Computed values

Within r²SCAN molecular dynamics, the recoil ejection of SiBr from the surface of pristine Si(100) in the p(2×2) buckled-dimer reconstruction after an uptake of 3.4 Br atoms nm⁻² (kick along the outward normal to the group SiBr as a whole, which has 3 Si-Si bonds to the surface and whose Si lies 2.08 Å below the highest atom, 1.18 nm² cell at 0 K, one trajectory after a recoil of 17.28 eV) is found to have a rise of the SiBr (at 9.41 fs) of 0.52 Å, a rise of the SiBr (at 19.28 fs) of 1.03 Å, a rise of the SiBr (at 29.45 fs) of 1.53 Å, a rise of the SiBr (at 40.01 fs) of 2.01 Å, a rise of the SiBr (at 52.92 fs) of 2.56 Å and a rise of the SiBr (at 64.63 fs) of 3.04 Å.